low-cristobalite SiO2(101) (single-silanol coverage: 4.9 nm⁻²), band of the Si-O stretch of O bonded to Hf and Si (mixed with the Hf-O stretch of O bonded to Hf and Si; one mode per cell) at the reacting site before the step O-Hf(OMe)3* → O-HfH(OMe)2* + H2C=O (earlier: Hf(OMe)4 monomer binds at O-H and loses OMe as MeOH), lateral cell size 1.6 nm² / DFT (PBEsol) (remark: not checked against measurements; rough, from few k-points) / in-plane IR intensity per cell (x + y): 180 km/mol
amorphous In-Ga-Zn-O (In:Ga:Zn = 10:1:1), In atom (bonded to 6 O at 2.09 to 2.40 Å) (the higher in coupling of 2 such), defect-free, melt-quenched sample 6 / r2SCAN with semicore states (remark: such values missed their lab check, which had only other elements; a learned potential made the glass) / C_Q(¹¹⁵In): 281 MHz
surface reaction SiH3Cl(a) → SiH3(a) + Cl(a) on the Si termination of tetragonal MoSi2(112) in the presence of 8.1 preadsorbed Cl atoms per nm², simulation cell of 1.24 nm² in the surface plane / rev-vdW-DF2 (remark: the layer has a lower arrangement that the search missed; the surface itself rearranges; may include a further rebuilding of the surface) / Si-Cl bond length in the transition state (breaking bond): 2.54 Å / abs(ν_imag) at the TS, rigid slab: 211 cm-1 / transition-state net Bader charge of the adsorbate: -0.19 e / ZPVE correction to the forward barrier height: -0.03 eV
Si(110) with adsorbed H covering the rest of the surface, band of the bend of GeH bonded to two Ge (one mode per cell) at the reacting site after the step GeH3* → GeH* + H2(g) (at two bonded surface atoms (Ge-GeH3 and Ge-H)), lateral cell size 1.3 nm² / r2SCAN+rVV10 (remark: not checked against measurements; the product may have lower forms) / out-of-plane IR intensity per cell: 4.9 km/mol
non-crystalline GeSe2, reaction Se-Se + HCl → Se-Cl + H-Se of one molecule with one Se-Se bond, at a representative 2.35 Å bond whose attacked Se binds 1 Se and 1 Ge and whose leaving Se binds 1 Se and 1 Ge at 99° to the bond / r2SCAN+rVV10 (remark: this method missed its lab check on reaction energies; a learned potential made the glass) / ΔrG at 25 °C and gas partial pressures of 1 bar each: 1.04 eV / ΔrG at 400 °C and gas partial pressures of 1 bar each: 1.59 eV / ΔrG at 900 °C and gas partial pressures of 1 bar each: 2.29 eV
amorphous indium-zinc oxide (1:2 In:Zn), Zn atom (bonded to 5 O; 2.71 Å from the defect) at interstitial H (charge +1; as a hydroxyl; nearest metals Zn at 2.5 Å, Zn at 2.5 Å, Zn at 2.7 Å, Zn at 2.7 Å and In at 2.8 Å) / DFT (r2SCAN) (remark: such values missed their lab check; a learned potential made the glass) / QCC C_Q for Zn-67: 24.3 MHz / EFG asymmetry parameter η: 0.64
interstitial H in amorphous In-Nb oxide (In:Nb = 5:1) / hybrid DFT (HSE06) (remark: a learned potential made the glass; not checked against measurements; in r2SCAN it would probably ionise first at some sites) / site-to-site variation (standard deviation) of the lowest single-step migration energy, H moving among metals at charge -1: 0.38 eV
amorphous In-Ga-Zn oxide (In:Ga:Zn = 1:1:4), In atom (bonded to 5 O; to 6 O without the defect; 2.44 Å from the defect) at an O vacancy (charge +2; the missing O was bonded to 1 In and 3 Zn; nearest metals Zn at 1.8 Å, Zn at 2.0 Å, Zn at 2.2 Å, In at 2.4 Å and Ga at 3.5 Å) / HSE06 on r2SCAN geometries (remark: such values missed their lab check, which had only other elements; a learned potential made the glass) / C_Q(¹¹⁵In): -261 MHz
non-crystalline Hf2Si2O5N2, one N2 molecule, in the limiting constriction of one cell, whose centre lies 1.81 Å from the nearest atom of the undistorted network, shortest contact 2.11 Å for N···Hf / rev-vdW-DF2 on r2SCAN+rVV10 geometries (remark: not checked against measurements; a learned potential made the glass; bonds of the glass change; for the intact gas, which may also react with the glass) / energy barrier for permeation from the gas phase to the highest saddle point on the most favourable path through the glass: 3.99 eV / diffusion barrier (highest point on the lowest-barrier path through the glass, relative to the lowest-energy site): 3.00 eV
otherwise H-covered Ge(110), band of the bend of GeH bonded to three Ge (2 modes per cell) beside the reacting site before the step AsH3(g) → AsH2* + H* (at two bonded surface atoms (bare Ge and bare Ge)), 1.4 nm² cell / r2SCAN+rVV10 / harmonic vibrational frequency (intensity-weighted average): 579 cm-1 / harmonic frequency with H replaced by D: 413 cm-1
fluorine adatom on ruthenium (10-10) / RPBE (remark: the same calculation in r2SCAN+rVV10 missed its lab check on barriers; the program warned about an electronic state; the slab's magnetism may be an artefact) / lowest-barrier direction's hop activation energy: 0.044 eV
zinc-blende GaAs (F-43m), Zr on Ga's site, charge 0, spin 1/2, about D2 symmetry, nucleus: Ga with 4 As at 2.44 to 2.45 Å, 8.04 Å from the atom with the most spin, mean of 4 alike / DD-PBE0 on HSE06 geometries / site spin magnetisation (Voronoi-cell integration): 0.002 electrons
bare Si0.5Ge0.5(100), with buckled dimers (p(2×2)), Ta atom (bonded to 5 Cl, and to Ge of the surface) of intact adsorbed TaCl5, coverage 0.82 per nm² / HSE06 ΔSCF on r2SCAN+rVV10 geometries (remark: not checked against measurements; one random arrangement of the alloy; partly dissociated, with a bond stretched by over 18%; less sure, as electrons probably drifted into a level that the hole pulls down; less sure for a transition metal in a compound) / shift in Ta 4f7/2 core ionisation energy relative to tantalum attached to 5 Cl in TaCl5 gas: -3.07 eV
adsorbate-free Ir(111), surface Ir atom (bonded to 9 Ir, and to I of the adsorbate; level with the adsorbate-free surface's top heavy atom; one of 5 alike) beside intact adsorbed TiI4, coverage 0.98 × 10¹⁴ cm⁻² / r2SCAN+rVV10 (remark: partly dissociated, with a bond stretched by over 18%; at best metastable, as a reacted form is lower) / minimum Ir–Ir bond length: 2.68 Å / maximum Ir–Ir bond length: 2.75 Å / r(Ir_surf–I_ads): 2.72 Å
amorphous Ga-Zn oxide (Ga:Zn = 2:1), O atom (neighbours Ga at 1.77 Å (which has 3 O), Ga at 1.93 Å (5 O), Ga at 2.08 Å (5 O); 2.64 Å from the defect) at an O vacancy (charge +1; the missing O was bonded to 2 Ga and 1 Zn; nearest metals Ga at 1.7 Å, Ga at 1.7 Å, Zn at 2.1 Å, Zn at 3.6 Å and Zn at 3.8 Å) / HSE06 on r2SCAN geometries (remark: a learned potential made the glass; this form is never the stable one in HSE06) / atomic s spin population ρs in the PAW sphere: 0.003 electrons / np↑ − np↓ within the atomic PAW sphere: 0.064 electrons
β-phase Si3N4 (0001) surface with areal densities of 6.0 NH2/nm² and 6.0 NH/nm², band of the antisymmetric Hf-N stretch of NH2 bonded to Hf (2 modes per cell) at the reacting site before the step N-H* + N-Hf(NH2)3* → (N)2Hf(NH2)2* + NH3 (earlier: HfCl4 binds at N-H and loses Cl as HCl, then NH3 replaces the grafted group's Cl with NH2, releasing HCl (three times)), lateral cell size 1.5 nm² / r2SCAN+rVV10 (remark: such values missed their lab check in r2SCAN+rVV10; less sure, as it couples to atoms that were held) / harmonic wave number of the lowest-energy mode in the band: 494 cm-1 / position of the band's highest-lying mode in the harmonic approximation: 520 cm-1 / harmonic wavenumber for polarization perpendicular to the surface: 494 cm-1 / harmonic vibrational frequency (E ∥ surface): 516 cm-1